Calculated properties

Q: What does r2SCAN+rVV10 give for Al3Cu2Ni2 (space group I4mm) (+2.4% isotropic strain within the (001) plane)?
A: The near-Fermi-level density of states (DOS, window half-width ≈ 0.2 eV) is 0.323 states/eV per atom, the ΔE vs. the undeformed cell is 5.674 meV atom⁻¹ and the average in-plane stress (tensile positive) is 3.603 GPa.

Q: What does GGA-PBEsol give for TaSiAs (space group P3112) (remark: doubtful: the average over energy may be far from the value at the Fermi level itself, and can even change the other way)?
A: The near-Fermi-level density of states (DOS, window half-width ≈ 0.2 eV) is 0.437 states/eV per atom.

Q: What does GGA-PBEsol give for Ge6MoTi2 (space group C222) (+0.5% isotropic strain within the (001) plane)?
A: The near-Fermi-level density of states (DOS, window half-width ≈ 0.2 eV) is 0.334 states/eV per atom, the ΔE vs. the undeformed cell is 0.786 meV atom⁻¹ and the average in-plane stress (tensile positive) is 1.601 GPa.

Task: estimate the r²SCAN result for Ge3Si2Sn3 (space group R3m).
Answer: near-Fermi-level density of states (DOS, window half-width ≈ 0.2 eV) 0.121 states/eV per atom

Task: estimate the r2SCAN+rVV10 result for Ge3S4Sn (space group Pmmm) (pressure: 0.5 GPa).
Answer: near-Fermi-level density of states (DOS, window half-width ≈ 0.2 eV) 0.025 states/eV per atom

Task: estimate the r²SCAN result for AgCo8Ni (space group P3m1) (+3% isotropic strain within the (11-20) plane).
Answer: near-Fermi-level density of states (DOS, window half-width ≈ 0.2 eV) 0.629 states/eV per atom, spin polarisation of the electronic states near the Fermi level -59.33 % and maximum local spin moment 1.878 Bohr magnetons

Q: What does rev-vdW-DF2 give for AlCuPt (space group Imma) (pressure: 2.5 GPa)?
A: The near-Fermi-level density of states (DOS, window half-width ≈ 0.2 eV) is 0.377 states/eV per atom.

Task: estimate the WC result for Ga2La (space group P6/mmm).
Answer: near-Fermi-level density of states (DOS, window half-width ≈ 0.2 eV) 0.572 states/eV per atom and average Fermi velocity 4.417 10⁵ m/s

Task: estimate the rMGGAC result for Hf4AlC2As (space group P-6m2).
Answer: near-Fermi-level density of states (DOS, window half-width ≈ 0.2 eV) 0.375 states/eV per atom

Task: estimate the GGA-PBEsol result for Nb2NiBi (space group P21/m) (-0.5% biaxial strain in the (010) plane).
Answer: near-Fermi-level density of states (DOS, window half-width ≈ 0.2 eV) 0.831 states/eV per atom, ΔE vs. the undeformed cell 0.217 meV atom⁻¹ and average in-plane stress (tensile positive) -0.450 GPa

Task: estimate the HISS result for CCoGaMo (space group P-3m1).
Answer: near-Fermi-level density of states (DOS, window half-width ≈ 0.2 eV) 0.277 states/eV per atom

Task: estimate the LDA result for CGe7 (space group Pmm2).
Answer: near-Fermi-level density of states (DOS, window half-width ≈ 0.2 eV) 0.067 states/eV per atom

Task: estimate the HSE result for Ga2TaZn (space group P4/mmm).
Answer: near-Fermi-level density of states (DOS, window half-width ≈ 0.2 eV) 0.460 states/eV per atom

Q: What does GGA-PBEsol give for CoFeNiPt (space group P4mm)?
A: The near-Fermi-level density of states (DOS, window half-width ≈ 0.2 eV) is 1.027 states/eV per atom, the average Fermi velocity is 2.250 10⁵ m/s, the spin polarisation of the electronic states near the Fermi level is -70.28 % and the maximum local spin moment is 2.851 Bohr magnetons.

Task: estimate the GGA-PBEsol result for CoIrRu (space group P3m1).
Answer: near-Fermi-level density of states (DOS, window half-width ≈ 0.2 eV) 1.057 states/eV per atom, spin polarisation of the electronic states near the Fermi level -0.18 % and maximum local spin moment 1.535 Bohr magnetons

Task: estimate the r²SCAN result for CuPt (space group Cmmm).
Answer: near-Fermi-level density of states (DOS, window half-width ≈ 0.2 eV) 0.639 states/eV per atom and total-energy difference E − E_Pmmn -6.62 meV atom⁻¹